Simulation summary

Crystal, System, Theory, Remark, "E_t − E_v (+1/-1), a-ZrO2 [eV]"
V_O–F complex near the a-ZrO2/a-Al2O3 interface, distance from interface 1 into the amorphous Al2O3: 0.1 Å, HISS, one site in one model; the glass itself may hold the carrier; the defect moves or rebonds away from this site; includes a wider rearrangement of the stack; the same calculation in HSE06 missed its lab check, 5.28